crystal & case & theory & remark & result \\
\hline
Fd-3m silicon host with indium impurities at 3.12% occupancy of the Si site (1.5×10²¹ cm⁻³) & periodic array of neutral dopants, at the undoped r2SCAN lattice, no spin-orbit coupling & LAK on r2SCAN geometries & not checked against measurements & impurity potential seen by holes 0.32 eV from E_V at a crystal momentum transfer of 0.82 Å⁻¹ (rms matrix element × V_cell) 160 eV Å³ \\
Be-doped GaN (P63mc, 1.39% of Ga sites substituted, 6.1×10²⁰ cm⁻³) & periodic array of neutral dopants, at the undoped r2SCAN lattice, no spin-orbit coupling & LAK on r2SCAN geometries & not checked against measurements & impurity potential seen by holes 0.08 eV from E_V at a crystal momentum transfer of 0.40 Å⁻¹ (rms matrix element × V_cell) 46 eV Å³ \\
Si3Ge (P-4m2) with Al on 2.08% of the Si sites (7.5×10²⁰ cm⁻³) & ordered alloy, periodic array of neutral dopants, site beside 2 Si and 2 Ge, at the undoped r2SCAN lattice, site symmetry mm2, no spin-orbit coupling & LAK on r2SCAN geometries & not checked against measurements; another form is close in energy, and other methods may prefer it & impurity potential seen by holes 0.32 eV from E_V at a crystal momentum transfer of 0.57 Å⁻¹ (rms matrix element × V_cell) 88 eV Å³ \\
Ge (Fd-3m) with B on 1.56% of the Ge sites (6.8×10²⁰ cm⁻³) & periodic array of neutral dopants, at the undoped r2SCAN lattice, no spin-orbit coupling, conduction band edge taken at L & HSE06 on r2SCAN geometries & not checked against measurements & impurity potential seen by holes 0.38 eV from E_V at a crystal momentum transfer of 0.55 Å⁻¹ (rms matrix element × V_cell) 42 eV Å³ \\
hexagonal 2H-WS₂ (P63/mmc) with W sites 4.17% occupied by Ta (7.7×10²⁰ dopants/cm³) & bulk layered crystal, periodic array of neutral dopants, at the undoped r2SCAN+rVV10 lattice, no spin-orbit coupling & r2SCAN on r2SCAN+rVV10 geometries & not checked against measurements & impurity potential seen by holes 0.67 eV from E_V at a crystal momentum transfer of 0.66 Å⁻¹ (rms matrix element × V_cell) 88 eV Å³ \\
InP:Be (F-43m, [Be] = 1.2×10²¹ cm⁻³, 6.25% of the In sublattice) & periodic array of neutral dopants, at the undoped r2SCAN+rVV10 lattice, no spin-orbit coupling & HSE06 on r2SCAN geometries & not checked against measurements & impurity potential seen by holes 0.25 eV from E_V at a crystal momentum transfer of 0.76 Å⁻¹ (rms matrix element × V_cell) 6 eV Å³ \\
GaN (P63mc) with Be on 2.08% of the Ga sites (9.2×10²⁰ cm⁻³) & periodic array of neutral dopants, at the undoped r2SCAN lattice, no spin-orbit coupling & TASK on r2SCAN geometries & not checked against measurements & impurity potential seen by holes 0.17 eV from E_V at a crystal momentum transfer of 0.61 Å⁻¹ (rms matrix element × V_cell) 28 eV Å³ \\
hexagonal 2H-WS₂ (P63/mmc) with S sites 2.08% occupied by As (7.7×10²⁰ dopants/cm³) & bulk layered crystal, periodic array of neutral dopants, at the undoped r2SCAN+rVV10 lattice, no spin-orbit coupling & LAK on r2SCAN+rVV10 geometries & not checked against measurements & impurity potential seen by holes 0.67 eV from E_V at a crystal momentum transfer of 0.66 Å⁻¹ (rms matrix element × V_cell) 44 eV Å³ \\
InAs (F-43m) with C on 6.25% of the As sites (1.1×10²¹ cm⁻³) & periodic array of neutral dopants, at the undoped r2SCAN+rVV10 lattice, no spin-orbit coupling & HSE06 on r2SCAN geometries & not checked against measurements & impurity potential seen by holes 0.26 eV from E_V at a crystal momentum transfer of 0.73 Å⁻¹ (rms matrix element × V_cell) 29 eV Å³ \\
InAs:Si (F-43m, [Si] = 1.1×10²¹ cm⁻³, 6.25% of the As sublattice) & periodic array of neutral dopants, at the undoped r2SCAN+rVV10 lattice, no spin-orbit coupling & DFT-r2SCAN & not checked against measurements & impurity potential seen by holes 0.26 eV from E_V at a crystal momentum transfer of 0.73 Å⁻¹ (rms matrix element × V_cell) 98 eV Å³ \\
Si3Ge (P-4m2) with Ga on 1.04% of the Si sites (3.8×10²⁰ cm⁻³) & ordered alloy, periodic array of neutral dopants, site beside 2 Si and 2 Ge, at the undoped r2SCAN lattice, site symmetry mm2, no spin-orbit coupling & LAK on r2SCAN geometries & not checked against measurements; another form is close in energy, and other methods may prefer it & impurity potential seen by holes 0.25 eV from E_V at a crystal momentum transfer of 0.49 Å⁻¹ (rms matrix element × V_cell) 71 eV Å³ \\
InP (F-43m) with Cd on 6.25% of the In sites (1.2×10²¹ cm⁻³) & periodic array of neutral dopants, at the undoped r2SCAN+rVV10 lattice, no spin-orbit coupling & LAK on r2SCAN geometries & not checked against measurements & impurity potential seen by holes 0.25 eV from E_V at a crystal momentum transfer of 0.76 Å⁻¹ (rms matrix element × V_cell) 74 eV Å³ \\